Simulation summary

B2GP-PLYP-D3(BJ)//ωB97X-D3(BJ) predicts that gaseous TeH(NiPr2) (name: (diisopropylamido)hydridotellurium) (remark: not checked against measurements) has a vertical ionization energy of 8.02 eV, an adiabatic electron affinity (the anion is in loosely held pieces) of 0.69 eV and an anion vertical detachment energy (the anion is in loosely held pieces) of 2.24 eV.